Q: What does DFT-r2SCAN give for Zn4MnS5 (P3m1)?
A: The computed rate of change of the minimum vertical gap with the natural logarithm of volume is -2.89 eV, the volume dependence of the magnetic moment, ∂ln m/∂ln V is 0.18 and the incompressibility K is 74.1 GPa.

Task: estimate the DFT-r2SCAN result for tristrontium silicate (Sr3SiO5) (I4/mcm, No. 140).
Answer: computed rate of change of the minimum vertical gap with the natural logarithm of volume -5.60 eV and incompressibility K 94.6 GPa

Q: What does DFT-r2SCAN give for tin(IV) pyrophosphate (SnP2O7) (P21/c, No. 14)?
A: The computed rate of change of the minimum vertical gap with the natural logarithm of volume is -5.02 eV and the incompressibility K is 42.6 GPa.

Q: What does r²SCAN+rVV10 give for ScCl3·6H2O (P21/c, No. 14)?
A: The computed rate of change of the minimum vertical gap with the natural logarithm of volume is -0.95 eV and the incompressibility K is 18.8 GPa.

Task: estimate the r²SCAN+rVV10 result for KMnAs (P4/nmm).
Answer: computed rate of change of the minimum vertical gap with the natural logarithm of volume -2.55 eV, volume dependence of the magnetic moment, ∂ln m/∂ln V 0.20 and incompressibility K 32.3 GPa

Q: What does r²SCAN+U give for CaLa2O6V (P21/c, No. 14)?
A: The computed rate of change of the minimum vertical gap with the natural logarithm of volume is 1.40 eV, the volume dependence of the magnetic moment, ∂ln m/∂ln V is 0.52 and the incompressibility K is 144 GPa.

Task: estimate the r²SCAN+rVV10 result for MgAl2Se2S2 (R-3m).
Answer: computed rate of change of the minimum vertical gap with the natural logarithm of volume -3.17 eV and incompressibility K 34.4 GPa

Task: estimate the r²SCAN+rVV10 result for C10H12Cl2N2Si (C2/c, No. 15).
Answer: computed rate of change of the minimum vertical gap with the natural logarithm of volume 1.28 eV and incompressibility K 12.3 GPa

Task: estimate the r²SCAN+U result for Mn2NiO24P6V3 (R3, No. 146).
Answer: computed rate of change of the minimum vertical gap with the natural logarithm of volume -0.08 eV, volume dependence of the magnetic moment, ∂ln m/∂ln V 0.14 and incompressibility K 135 GPa

Task: estimate the r²SCAN+rVV10 result for Pb5I2F8 (R3m).
Answer: computed rate of change of the minimum vertical gap with the natural logarithm of volume -2.74 eV and incompressibility K 51.8 GPa

Q: What does DFT-r2SCAN give for BiCaO5V (P-1, No. 2)?
A: The computed rate of change of the minimum vertical gap with the natural logarithm of volume is 5.41 eV and the incompressibility K is 47.9 GPa.

Task: estimate the r²SCAN+rVV10 result for ordered Sn0.25Ge0.75Se (Pm, No. 6).
Answer: computed rate of change of the minimum vertical gap with the natural logarithm of volume 1.77 eV and incompressibility K 26.7 GPa

Task: estimate the r²SCAN+rVV10 result for W3MoSe2S6 (P3m1).
Answer: computed rate of change of the minimum vertical gap with the natural logarithm of volume -2.08 eV and incompressibility K 40.7 GPa

Task: estimate the DFT-r2SCAN result for AuGaS2 (Cc).
Answer: computed rate of change of the minimum vertical gap with the natural logarithm of volume 2.60 eV and incompressibility K 28.6 GPa

Task: estimate the DFT-r2SCAN result for Cu3O12Sn4Sr (Im-3, No. 204).
Answer: computed rate of change of the minimum vertical gap with the natural logarithm of volume -6.78 eV, volume dependence of the magnetic moment, ∂ln m/∂ln V 0.05 and incompressibility K 199 GPa

Q: What does DFT-r2SCAN give for potassium tricyanomethanide (KC4N3) (P-1, No. 2)?
A: The computed rate of change of the minimum vertical gap with the natural logarithm of volume is 0.01 eV and the incompressibility K is 9.9 GPa.